| Formula | Space group | Method | CIELAB lightness L* | CIELAB red-green coordinate a* | b* value | Chroma (C*_ab) |
|---|---|---|---|---|---|---|
| orthorhombic PtPd2Fe3 | Cmmm | r²SCAN | 82 | 0.00 | 3 | 3 |
| tetragonal Cr2TiB2 | I4/mmm | r²SCAN | 81 | 1 | 0.00 | 1 |
| orthorhombic Mo14WV | Cmmm | r²SCAN | 81 | 1 | 0.00 | 1 |
| monoclinic Sn2Ag2Ba | C2/m | r²SCAN | 73 | 0.00 | -5 | 5 |
| Sr2In2Bi2P | C2/m | r2SCAN+rVV10 | 76 | 3 | 1 | 3 |
| hexagonal Nb3SiS6 | P6322 | r²SCAN | 73 | -2 | 2 | 3 |
| trigonal Zn6IrNi2 | P-3m1 | r²SCAN | 81 | -1 | 8 | 8 |
| hexagonal Mg6Y2Ca | P6/mmm | r²SCAN | 82 | 1 | 1 | 2 |
| tetragonal BiGaIn4 | P4/mmm | r²SCAN | 94 | 0.00 | 0.00 | 0.00 |
| tetragonal Ni2FeNb | I4/mmm | r²SCAN | 80 | -1 | 0.00 | 1 |
| La3MgBi5 | P63/mcm | r2SCAN+rVV10 | 76 | 0.00 | 0.00 | 0.00 |
| La3Pt2In3 | P-62m | r²SCAN | 77 | 3 | 9 | 10 |
| tetragonal Pd4MgBa2Ge3 | P-4m2 | r²SCAN | 78 | -2 | 17 | 17 |
| Ca3Au2Pb3 | P-62m | r²SCAN | 85 | 5 | 13 | 14 |
| CaCu2GaAl | Imm2 | r²SCAN | 85 | -5 | 17 | 18 |
| monoclinic Bi2Ir3S2 | C2/m | r²SCAN | 73 | -1 | -1 | 2 |